DFT results

At the HSE06 level, a complex of a substitutional tin dopant and a substitutional nitrogen dopant in diamond cubic elemental silicon (Fd-3m, no. 227) (charge 0, spin 1/2, about C3v symmetry, nucleus: Si with 4 Si at 2.35 to 2.37 Å, 7.63 Å from the atom with the most spin, mean of 3 alike) (remark: rough, as it's sensitive to the k-mesh; the isotropic part lacks core polarization) shows an eigenvalue of A(²⁹Si) closest to zero of -8.45 MHz, a median-magnitude eigenvalue of A(²⁹Si) of -8.63 MHz and a ²⁹Si A-tensor eigenvalue of greatest magnitude of -9.80 MHz. At the HSE06 level, a complex of a missing carbon atom and phosphorus incorporated on the carbon sublattice in 4H-carborundum (4H polytype, charge 0, spin 1/2, on the hexagonal site of C and the quasi-cubic site of C, about Cs symmetry, nucleus: Si with 2 C at 1.95 Å, 1 P at 2.26 Å and 1 Si at 2.37 Å, 2.83 Å from the atom with the most spin) (remark: this charge is never the stable one; the isotropic part lacks core polarization) shows an eigenvalue of A(²⁹Si) closest to zero of -0.44 MHz, a median-magnitude eigenvalue of A(²⁹Si) of 10.5 MHz and a ²⁹Si A-tensor eigenvalue of greatest magnitude of 13.0 MHz. At the HSE06 level, a complex of a missing silicon atom and phosphorus incorporated on the silicon sublattice in zincblende Si0.5Ge0.5 (an ordered alloy, charge 0, spin 1/2, about C1 symmetry, nucleus: Si with 4 Ge at 2.40 to 2.49 Å, 5.81 Å from the atom with the most spin) (remark: the ground state is unsure; the isotropic part lacks core polarization) shows an eigenvalue of A(²⁹Si) closest to zero of -26.1 MHz, a median-magnitude eigenvalue of A(²⁹Si) of -26.5 MHz and a ²⁹Si A-tensor eigenvalue of greatest magnitude of -41.2 MHz. According to HSE06, Mn on Si's site in β-Si3N4 (P63/m) (charge +1, spin 1, about Cs symmetry, nucleus: Si with 4 N at 1.72 to 1.76 Å, 3.09 Å from the atom with the most spin, mean of 2 alike) (remark: the isotropic part lacks core polarization) has an eigenvalue of A(²⁹Si) closest to zero of -6.00 MHz, a median-magnitude eigenvalue of A(²⁹Si) of -6.20 MHz and a ²⁹Si A-tensor eigenvalue of greatest magnitude of -8.82 MHz. At the HSE06 level, platinum at an interstitial site in quartz (silicon(IV) oxide) (P3_221, no. 154) (charge +1, spin 1/2, about C2 symmetry, nucleus: Si with 4 O at 1.59 to 1.67 Å, 2.78 Å from the atom with the most spin, mean of 2 alike) (remark: the isotropic part lacks core polarization) shows an eigenvalue of A(²⁹Si) closest to zero of 1.99 MHz, a median-magnitude eigenvalue of A(²⁹Si) of 3.17 MHz and a ²⁹Si A-tensor eigenvalue of greatest magnitude of 3.44 MHz. According to HSE06, Fe on Si's site in Si2N2O (Cmc21) (charge 0, spin 2, about C1 symmetry, nucleus: Si with 1 O at 1.61 Å and 3 N at 1.72 to 1.73 Å, 3.01 Å from the atom with the most spin) (remark: the isotropic part lacks core polarization) has an eigenvalue of A(²⁹Si) closest to zero of -5.94 MHz, a median-magnitude eigenvalue of A(²⁹Si) of -6.36 MHz and a ²⁹Si A-tensor eigenvalue of greatest magnitude of -8.39 MHz. According to HSE06, a complex of an oxygen interstitial and silicon incorporated on the gallium sublattice in indium gallium zinc oxide (P2/m, no. 10) (Ga and Zn ordered in rows, charge 0, spin 1/2, about C1 symmetry, nucleus: Si with 5 O at 1.70 to 1.74 Å, part of the defect, 1.7 Å from the atom with the most spin) (remark: this charge is never the stable one; the isotropic part lacks core polarization) has an eigenvalue of A(²⁹Si) closest to zero of 31.5 MHz, a median-magnitude eigenvalue of A(²⁹Si) of 32.6 MHz and a ²⁹Si A-tensor eigenvalue of greatest magnitude of 34.1 MHz. At the HSE06 level, a complex of silicon incorporated on the hafnium sublattice and nitrogen incorporated on the oxygen sublattice in monoclinic hafnium(IV) oxide (charge 0, spin 1/2, on the O site with 4 Hf at a mean 2.20 Å, about C1 symmetry, nucleus: Si with 3 O at 1.65 to 1.71 Å and 1 N at 1.77 Å, part of the defect, 1.77 Å from the atom with the most spin) (remark: this charge is never the stable one; the isotropic part lacks core polarization) shows an eigenvalue of A(²⁹Si) closest to zero of 38.5 MHz, a median-magnitude eigenvalue of A(²⁹Si) of 39.6 MHz and a ²⁹Si A-tensor eigenvalue of greatest magnitude of 41.9 MHz.